Calculations on a vacancy of Si next to interstitial O in β-Si3N4 (P63/m) (charge -3, spin 1/2, about Cs symmetry) with DFT-HSE06 yield a total spin population on the N atoms of 0.36 electrons, a total spin population on the O atoms of 0.61 electrons and a total spin population on the Si atoms of 0.04 electrons.